Computed values

Task: estimate the r²SCAN ΔSCF on r²SCAN+rVV10 geometries result for a C atom (in C4H12HfN2; bonded to 3 H and N; one of 4 alike) of the adsorbed product of the step O-H* + O-Hf(NMe2)3* → (O)2Hf(NMe2)2* + HNMe2 (earlier: Hf(NMe2)4 binds at O-H and loses NMe2 as HNMe2) on hydroxylated (-111) surface of monoclinic HfO2 with 2.3 terminal and 2.3 bridging OH groups per nm² (coverage 0.76 per nm²) (remark: not checked against measurements; the product may have lower forms).
Answer: core-level shift of C 1s, referenced to C bonded to 3 H and N in isolated Hf(NMe2)4, mean of 8 such atoms -0.46 eV, initial-state C 1s chemical shift relative to C bonded to 3 H and N in gaseous Hf(NMe2)4, averaged over 8 such sites 0.36 eV and ΔBE_final(C 1s) vs. gas-phase TDMAHf, C with 3 H and N neighbours, mean over 8 such atoms -0.82 eV

Task: estimate the r²SCAN ΔSCF on r²SCAN+rVV10 geometries result for a C atom (in a molecule with no bond to the surface; bonded to H, 2 C and Hf; one of 8 alike) of intact adsorbed Hf(MeCp)2Me(OMe) on α-cristobalite SiO2(101) with 4.9 Q³ silanols/nm² (coverage 0.61 per nm²) (remark: not checked against measurements).
Answer: core-level C 1s binding-energy shift (relative to C bonded to H, 2 C and Hf in gaseous Hf(MeCp)2Me(OMe), a mean over 8 such atoms) 0.18 eV, initial-state part of the C 1s shift (relative to C bonded to H, 2 C and Hf in gaseous Hf(MeCp)2Me(OMe), a mean over 8 such atoms) 0.66 eV and final-state (screening) part of the C 1s shift (relative to C bonded to H, 2 C and Hf in gaseous Hf(MeCp)2Me(OMe), a mean over 8 such atoms) -0.48 eV